With HSE03, we obtain for a (010)-oriented surface of Ta2O5 in Cmmm (13.0 Å thick film) an IP of 6.5 eV.

Calculations on the (110) surface of ScGaAl2P4 in P4/mmm (12.9 Å film) with SevenNet-0 (machine-learned potential) yield an E_surf of 0.5 J/m².

With PBEsol, we obtain for In3Al2GaN6 in Cm an average distance between Ga and its 4 nearest neighbours of 1.994 angstrom and an average distance between Al and its 4 nearest neighbours of 1.922 angstrom.

With PBEsol, we obtain for the (110) surface of TiTaAl2 in Pmmm (6.9 Å film) an average DOS within approximately ±0.2 eV of the Fermi level of 1.053 states/eV per atom.

With PBEsol, we obtain for MoSi3C4 in P3m1 (remark: doubtful: the average over energy may be far from the value at the Fermi level itself, and can even change the other way) an average DOS within approximately ±0.4 eV of the Fermi level of 0.312 states/eV per atom.

Calculations on a (0001)-oriented surface of ilmenite-type MgGeO3 (13.9 Å thick film) with HSE06@PBE yield an IP of 7.1 eV.

With HSE06, we obtain for a (010)-oriented surface of MgGeP2 in Pna2_1 (16.3 Å thick film) an electron affinity χ of 3.8 eV.

Calculations on a (100)-oriented surface of IrSbTe in Pca2_1 (6.4 Å thick film) with revPBE yield an electron affinity χ of 4.3 eV.